First-principles data

[PW91] tetragonal BaClF (P4/nmm): electron effective mass = 0.56 m_0
[PBEsol] Pb2ZrTiO6 (I4mm), -2.4% biaxial strain in the (001) plane: harmonic mean of the directional hole effective masses = 0.481 m_0, energy relative to the unstrained structure = 9.374 meV per atom, direction-averaged in-plane stress σip (positive for tension) = -3.968 GPa